First-principles data

r²SCAN run on barium aluminum silicide BaAl2Si2 (I4/mmm) finished: imaginary part of the interband dielectric function at 0.5 eV = 30, imaginary part of the interband dielectric function at 0.75 eV = 12, imaginary part of the interband dielectric function at 1 eV = 7.0, imaginary part of the interband dielectric function at 1.25 eV = 6.5, imaginary part of the interband dielectric function at 1.5 eV = 12, imaginary part of the interband dielectric function at 2 eV = 20
r²SCAN run on EuNiIn2 intermetallic (Cmcm) finished: imaginary part of the interband dielectric function at 0.5 eV = 48, imaginary part of the interband dielectric function at 0.75 eV = 37, imaginary part of the interband dielectric function at 1 eV = 34, imaginary part of the interband dielectric function at 1.25 eV = 24, imaginary part of the interband dielectric function at 1.5 eV = 18, imaginary part of the interband dielectric function at 2 eV = 18
r²SCAN run on Mg6RhIn intermetallic (R-3m) finished: imaginary part of the interband dielectric function at 0.5 eV = 69, imaginary part of the interband dielectric function at 0.75 eV = 38, imaginary part of the interband dielectric function at 1 eV = 35, imaginary part of the interband dielectric function at 1.25 eV = 33, imaginary part of the interband dielectric function at 1.5 eV = 38, imaginary part of the interband dielectric function at 2 eV = 22
r²SCAN run on Y5Rh4Sn (P4/mmm) finished: imaginary part of the interband dielectric function at 0.5 eV = 70, imaginary part of the interband dielectric function at 0.75 eV = 56, imaginary part of the interband dielectric function at 1 eV = 39, imaginary part of the interband dielectric function at 1.25 eV = 26, imaginary part of the interband dielectric function at 1.5 eV = 19, imaginary part of the interband dielectric function at 2 eV = 11
r²SCAN run on yttrium magnesium silicide YMgSi2 (I41/amd) finished: imaginary part of the interband dielectric function at 3 eV = 18, imaginary part of the interband dielectric function at 5 eV = 7.7
r²SCAN run on Ru5Al4Si (P4/mmm) finished: imaginary part of the interband dielectric function at 3 eV = 11, imaginary part of the interband dielectric function at 5 eV = 6.6
r²SCAN run on Zr4TiRh5 (P4/mmm) finished: imaginary part of the interband dielectric function at 3 eV = 15, imaginary part of the interband dielectric function at 5 eV = 12
r²SCAN run on CaMgAg4 intermetallic (C2/m) finished: imaginary part of the interband dielectric function at 0.5 eV = 60, imaginary part of the interband dielectric function at 0.75 eV = 49, imaginary part of the interband dielectric function at 1 eV = 41, imaginary part of the interband dielectric function at 1.25 eV = 25, imaginary part of the interband dielectric function at 1.5 eV = 14, imaginary part of the interband dielectric function at 2 eV = 7.6
r²SCAN run on La3Rh2Ga3 intermetallic (P-62m) finished: imaginary part of the interband dielectric function at 0.5 eV = 71, imaginary part of the interband dielectric function at 0.75 eV = 45, imaginary part of the interband dielectric function at 1 eV = 34, imaginary part of the interband dielectric function at 1.25 eV = 34, imaginary part of the interband dielectric function at 1.5 eV = 30, imaginary part of the interband dielectric function at 2 eV = 15
r²SCAN run on La2Ir (Pnma) finished: imaginary part of the interband dielectric function at 3 eV = 12, imaginary part of the interband dielectric function at 5 eV = 8.4
r²SCAN run on YPtAuGa2 intermetallic (P4/nmm) finished: imaginary part of the interband dielectric function at 0.5 eV = 88, imaginary part of the interband dielectric function at 0.75 eV = 49, imaginary part of the interband dielectric function at 1 eV = 36, imaginary part of the interband dielectric function at 1.25 eV = 26, imaginary part of the interband dielectric function at 1.5 eV = 19, imaginary part of the interband dielectric function at 2 eV = 11
r²SCAN run on Sc3MgAu4 intermetallic (R-3m) finished: imaginary part of the interband dielectric function at 0.5 eV = 100, imaginary part of the interband dielectric function at 0.75 eV = 45, imaginary part of the interband dielectric function at 1 eV = 24, imaginary part of the interband dielectric function at 1.25 eV = 13, imaginary part of the interband dielectric function at 1.5 eV = 8.9, imaginary part of the interband dielectric function at 2 eV = 6.1
r²SCAN run on La2ScIn intermetallic (I4/mmm) finished: imaginary part of the interband dielectric function at 0.5 eV = 72, imaginary part of the interband dielectric function at 0.75 eV = 45, imaginary part of the interband dielectric function at 1 eV = 37, imaginary part of the interband dielectric function at 1.25 eV = 30, imaginary part of the interband dielectric function at 1.5 eV = 30, imaginary part of the interband dielectric function at 2 eV = 26
r²SCAN run on Mg2Zn17 intermetallic (R-3m) finished: imaginary part of the interband dielectric function at 0.5 eV = 189, imaginary part of the interband dielectric function at 0.75 eV = 99, imaginary part of the interband dielectric function at 1 eV = 62, imaginary part of the interband dielectric function at 1.25 eV = 45, imaginary part of the interband dielectric function at 1.5 eV = 46, imaginary part of the interband dielectric function at 2 eV = 33
r²SCAN run on Nb3Rh3Pd2 intermetallic (Pmmm) finished: imaginary part of the interband dielectric function at 3 eV = 20, imaginary part of the interband dielectric function at 5 eV = 10
r²SCAN run on CaZn3 intermetallic (Pnma) finished: imaginary part of the interband dielectric function at 0.5 eV = 113, imaginary part of the interband dielectric function at 0.75 eV = 65, imaginary part of the interband dielectric function at 1 eV = 39, imaginary part of the interband dielectric function at 1.25 eV = 24, imaginary part of the interband dielectric function at 1.5 eV = 16, imaginary part of the interband dielectric function at 2 eV = 17
r²SCAN run on scandium zirconium boride Sc2ZrB6 (P6/mmm) finished: imaginary part of the interband dielectric function at 3 eV = 13, imaginary part of the interband dielectric function at 5 eV = 7.5
r²SCAN run on Sc4PTe3 (Cmmm) finished: imaginary part of the interband dielectric function at 3 eV = 5.7, imaginary part of the interband dielectric function at 5 eV = 8.5
r2SCAN+rVV10 run on BaZnBi2 intermetallic (P4/nmm) finished: imaginary part of the interband dielectric function at 0.5 eV = 15, imaginary part of the interband dielectric function at 0.75 eV = 5.6, imaginary part of the interband dielectric function at 1 eV = 2.1, imaginary part of the interband dielectric function at 1.25 eV = 2.4, imaginary part of the interband dielectric function at 1.5 eV = 3.4, imaginary part of the interband dielectric function at 2 eV = 8.6
r²SCAN run on Zr12AlSn3 (P4/mmm) finished: imaginary part of the interband dielectric function at 3 eV = 14, imaginary part of the interband dielectric function at 5 eV = 8.7
r2SCAN+rVV10 run on LaPdBi2 intermetallic (P4/nmm) finished: imaginary part of the interband dielectric function at 0.5 eV = 101, imaginary part of the interband dielectric function at 0.75 eV = 53, imaginary part of the interband dielectric function at 1 eV = 24, imaginary part of the interband dielectric function at 1.25 eV = 13, imaginary part of the interband dielectric function at 1.5 eV = 10, imaginary part of the interband dielectric function at 2 eV = 13
r²SCAN run on LaYIn4 (F-43m) finished: imaginary part of the interband dielectric function at 0.5 eV = 28, imaginary part of the interband dielectric function at 0.75 eV = 40, imaginary part of the interband dielectric function at 1 eV = 53, imaginary part of the interband dielectric function at 1.25 eV = 44, imaginary part of the interband dielectric function at 1.5 eV = 34, imaginary part of the interband dielectric function at 2 eV = 34
r²SCAN run on Ta3Pt4 (I4/mmm) finished: imaginary part of the interband dielectric function at 3 eV = 23, imaginary part of the interband dielectric function at 5 eV = 15
r²SCAN run on YGa2Sn (P4/mmm) finished: imaginary part of the interband dielectric function at 3 eV = 13, imaginary part of the interband dielectric function at 5 eV = 6.9